Relaxed structures from a DFT study of the reaction Y-O-H* + Sn(NMe2)4 → Y-O-Sn(NMe2)3* + HNMe2 (next cycle's ligand exchange; following O-H* + YCp3 → O-Y(C5H5)2* + CpH and then O-Y(C5H5)2* + H2O → O-Y(C5H5)(OH)* + CpH and then O-Y(C5H5)(OH)* + H2O → O-Y(OH)2* + CpH; the grafted Y is bonded to three O and one OH of the surface) on α-cristobalite SiO2(101) with 4.9 single silanols per nm²

They can include metastable forms, forms that only their symmetry keeps from distorting, and reference structures, such as a clean host or a free molecule. Many lattices were held, and may come from another functional. Learned potentials proposed many of the starting structures, and made any amorphous part.

A slab (6 C, 34 H, 3 N, 66 O, 32 Si, 1 Sn and 1 Y atoms), relaxed in r2SCAN+rVV10 with the first 40 atoms held:
143
Lattice="12.8567 0 0 -2.0524 12.6918 0 0 0 30" pbc="T T F"
H 7.08 2.814 6
H 3.353 5.987 6
H -0.375 9.16 6
H 8.755 12.333 6
H 1.73 0.184 6.474
H 10.859 3.357 6.474
H 7.132 6.53 6.474
H 3.405 9.703 6.474
O 5.86 1.102 7.332
O 2.133 4.275 7.332
O 11.262 7.448 7.332
O 7.535 10.621 7.332
Si 6.589 2.542 7.355
Si 2.862 5.715 7.355
Si -0.866 8.888 7.355
Si 8.264 12.061 7.355
Si 2.254 0.294 7.843
O 9.266 0.518 7.774
Si 11.383 3.467 7.843
O 5.539 3.691 7.774
Si 7.656 6.64 7.843
O 1.812 6.864 7.774
Si 3.929 9.813 7.843
O 10.942 10.037 7.774
O 0 2.816 7.898
O 9.129 5.989 7.898
O 5.402 9.162 7.898
O 1.675 12.335 7.898
Si 5.232 0.017 8.345
O 2.383 1.84 8.29
Si 1.505 3.19 8.345
O 11.512 5.013 8.29
Si 10.634 6.363 8.345
O 7.785 8.186 8.29
Si 6.907 9.536 8.345
O 4.058 11.358 8.29
O 7.806 2.577 8.414
O 4.078 5.75 8.414
O 0.351 8.923 8.414
O 9.48 12.096 8.414
Si 9.11 1.723 8.844
Si 5.38 4.894 8.847
O 10.408 2.68 8.865
O 6.679 5.854 8.863
Si 1.649 8.062 8.856
O 2.954 9.017 8.865
Si 10.778 11.237 8.854
O -0.775 12.192 8.866
O 5.284 0.64 9.834
O 1.54 3.808 9.836
O 10.669 7.014 9.818
O 6.853 10.175 9.842
O 8.939 1.137 10.339
O 5.212 4.293 10.333
O 1.448 7.457 10.339
O 10.543 10.665 10.345
Si 4.517 0.404 11.229
O 0.046 2.149 11.228
O 9.139 5.384 11.192
Si 9.973 6.774 11.245
O 1.701 11.678 11.196
Si 0.865 3.552 11.275
O 5.423 8.554 11.334
Si 6.229 9.954 11.317
O 3.546 1.655 11.523
O -0.154 4.771 11.588
O 8.974 7.995 11.573
O 5.232 11.165 11.75
Si 9.403 1.411 11.863
Si 5.653 4.531 11.87
Si 1.91 7.692 11.878
Si 11.064 10.851 11.871
O -0.336 10.206 12.043
O 3.37 7.047 12.136
O 10.843 0.761 12.184
O 9.546 2.984 12.189
O 7.128 3.928 12.17
O 5.775 6.102 12.217
O 2.037 9.255 12.214
Si 8.676 4.336 12.342
O -1.684 12.418 12.257
O 5.632 0.414 12.443
Si 12.408 1.109 12.375
O 1.983 3.532 12.443
O 11.116 6.739 12.389
Si 4.904 7.452 12.412
O 7.427 9.963 12.405
Si 1.2 10.638 12.377
Si -0.401 5.893 12.729
Si 8.747 9.093 12.744
O 8.281 0.721 12.802
Si 3.35 2.699 12.774
O 4.584 3.766 12.799
O 0.848 6.911 12.828
O 10.015 10.088 12.845
Si 5.002 12.369 12.795
O -0.191 1.795 13.839
O 8.957 5.013 13.805
O 1.427 11.306 13.791
O 5.07 8.012 13.926
H 0.73 1.747 14.137
O 3.25 1.905 14.149
H 9.885 4.991 14.088
O -0.742 5.147 14.145
H -0.415 4.242 14.232
H 8.735 7.42 14.221
H 5.962 8.261 14.202
O 8.429 8.334 14.152
O 4.748 11.876 14.338
Y 4.417 0.209 14.836
H 6.27 4.238 14.76
H 4.968 12.597 14.98
H 6.882 5.815 15.266
C 6.197 5.003 15.535
H 5.173 5.409 15.528
O 6.169 1.319 15.647
H 3.359 3.104 16.129
N 6.574 4.444 16.826
O 1.645 12.689 16.866
Sn 6.245 2.498 17.15
C 3.306 3.31 17.202
H 0.978 12.068 17.166
H 3.625 4.336 17.397
H 2.268 3.19 17.529
H 3.887 1.372 17.64
H 7.191 6.214 17.763
N 4.174 2.362 17.933
C 6.474 5.395 17.916
H 5.473 5.854 17.991
H 9.356 1.819 18.445
H 5.812 12.523 18.452
H 6.141 0.051 18.796
N 7.242 1.854 18.792
H 8.655 3.417 18.771
H 6.708 4.922 18.875
C 7.142 0.422 19.039
C 8.588 2.356 19.025
C 4.049 2.513 19.391
H 3.008 2.354 19.693
H 4.352 3.518 19.691
H 4.692 1.793 19.896
H 7.331 0.214 20.102
H 8.842 2.246 20.089

A slab (6 C, 34 H, 3 N, 66 O, 32 Si, 1 Sn and 1 Y atoms), relaxed in r2SCAN+rVV10 with the first 40 atoms held:
143
Lattice="12.8567 0 0 -2.0524 12.6918 0 0 0 30" pbc="T T F"
H 7.08 2.814 6
H 3.353 5.987 6
H -0.375 9.16 6
H 8.755 12.333 6
H 1.73 0.184 6.474
H 10.859 3.357 6.474
H 7.132 6.53 6.474
H 3.405 9.703 6.474
O 5.86 1.102 7.332
O 2.133 4.275 7.332
O 11.262 7.448 7.332
O 7.535 10.621 7.332
Si 6.589 2.542 7.355
Si 2.862 5.715 7.355
Si -0.866 8.888 7.355
Si 8.264 12.061 7.355
Si 2.254 0.294 7.843
O 9.266 0.518 7.774
Si 11.383 3.467 7.843
O 5.539 3.691 7.774
Si 7.656 6.64 7.843
O 1.812 6.864 7.774
Si 3.929 9.813 7.843
O 10.942 10.037 7.774
O 0 2.816 7.898
O 9.129 5.989 7.898
O 5.402 9.162 7.898
O 1.675 12.335 7.898
Si 5.232 0.017 8.345
O 2.383 1.84 8.29
Si 1.505 3.19 8.345
O 11.512 5.013 8.29
Si 10.634 6.363 8.345
O 7.785 8.186 8.29
Si 6.907 9.536 8.345
O 4.058 11.358 8.29
O 7.806 2.577 8.414
O 4.078 5.75 8.414
O 0.351 8.923 8.414
O 9.48 12.096 8.414
Si 5.381 4.894 8.843
Si 10.774 11.237 8.85
Si 9.108 1.718 8.854
O 10.408 2.678 8.865
O 6.68 5.852 8.866
Si 1.652 8.067 8.857
O 2.954 9.02 8.864
O -0.777 12.19 8.866
O 1.533 3.824 9.828
O 10.686 7 9.822
O 6.871 10.217 9.815
O 5.279 0.59 9.861
O 5.203 4.297 10.33
O 10.51 10.658 10.333
O 8.93 1.147 10.352
O 1.469 7.502 10.364
O 0.084 2.128 11.223
O 9.196 5.323 11.201
Si 9.984 6.739 11.24
O 5.345 8.633 11.22
O 1.581 11.669 11.187
Si 4.53 0.323 11.261
Si 0.865 3.55 11.266
Si 6.177 10.041 11.263
O 8.954 7.945 11.533
O 3.645 1.64 11.596
O -0.163 4.755 11.603
O 5.238 11.261 11.71
Si 9.384 1.345 11.893
Si 5.654 4.572 11.857
Si 1.898 7.734 11.911
Si 11.006 10.822 11.864
O -0.41 10.137 12.043
O 5.776 6.161 12.141
O 10.864 0.753 12.163
O 7.119 3.968 12.172
O 3.374 7.136 12.208
O 9.493 2.921 12.268
Si 4.929 7.522 12.321
O 1.985 9.291 12.314
O -1.693 12.382 12.263
Si 12.422 1.092 12.365
O 2.005 3.547 12.408
Si 8.679 4.306 12.36
O 11.118 6.742 12.395
O 7.371 9.909 12.363
Si 1.092 10.654 12.388
O 5.555 0.155 12.535
Si -0.402 5.89 12.735
Si 8.69 9.049 12.686
O 8.351 0.582 12.846
Si 3.375 2.747 12.776
O 4.587 3.838 12.813
O 0.851 6.904 12.835
O 9.943 10.059 12.827
Si 5.022 12.269 13.074
O -0.168 1.778 13.83
O 8.938 5.023 13.813
O 5.29 8.144 13.807
O 1.23 11.374 13.799
H 5.38 9.993 13.902
H 0.763 1.794 14.097
H 9.864 5.005 14.105
H 8.697 7.345 14.141
H 6.217 8.002 14.065
O 8.353 8.248 14.078
O 3.234 2.011 14.181
O -0.748 5.156 14.156
O 5.251 10.924 14.172
H -0.407 4.259 14.261
O 6.614 0.374 14.608
Y 4.371 0.264 14.687
H 3.254 9.705 14.962
H 7.699 2.193 15.732
H 7.126 9.178 15.863
H 1.766 9.702 15.9
C 2.848 9.855 15.961
H 8.424 11.238 16.204
Sn 5.087 11.914 16.186
H 4.484 2.432 16.493
N 3.118 11.223 16.452
H 3.266 9.093 16.634
O 4.651 1.502 16.685
H 5.555 8.989 16.678
C 7.876 2.114 16.806
C 6.565 9.395 16.781
H 5.64 1.384 17.043
H 8.957 2.019 16.98
N 6.523 10.815 17.104
C 7.861 11.394 17.137
H 7.55 3.049 17.283
H 7.813 12.469 17.333
N 7.117 0.985 17.362
H 7.059 8.855 17.602
H 1.52 11.132 17.822
C 2.6 11.332 17.824
H 8.435 10.931 17.952
H 2.748 12.335 18.223
H 3.065 10.601 18.5
C 7.394 0.834 18.788
H 8.466 0.713 18.998
H 4.824 12.655 19.197
H 7.049 1.724 19.332
